Calculated properties

| Crystal | Symmetry | Theory | Result |
|---|---|---|---|
| K2MgP2S6 | P21/c | r2SCAN+rVV10 | enthalpy of formation -1.04 eV per atom |
| AuGeTe | Pca21 | r2SCAN | free-carrier plasma energy without interband screening 3.86 eV; unscreened plasma energy (minimum over polarisation directions) 3.58 eV; lowest-energy plasmon 15.88 eV; plasmonic figure of merit −ε′/ε″ at 633 nm 0.03; solar energy absorption of an opaque layer 42 %; luminous transmittance of a 10 nm thick film 19 % |